First-principles data

GeRbRh (space group P4/nmm) was studied in r2SCAN, where its ρ equals 4.38 g/cm³, its signed distance to the hull of all other phases (positive above) equals -75 meV atom⁻¹, its cohesive energy per atom equals 3.80 eV atom⁻¹ and its N(E$_{F}$) equals 0.22 per eV per atom.
Within r2SCAN, Ca4Pt (space group P4/nbm) is found to have a ρ of 3.51 g/cm³, a signed distance to the hull of all other phases (positive above) of 61 meV atom⁻¹, a cohesive energy per atom of 3.26 eV atom⁻¹ and a N(E$_{F}$) of 0.45 per eV per atom.